Simulation summary

Q: What does HSE give for phosphorus on the oxygen site in α-alumina (R-3c) (remark: the carriers may be the host's own; a charge may not be stable; not checked against measurements)?
A: The most positive stable charge state is 7 e.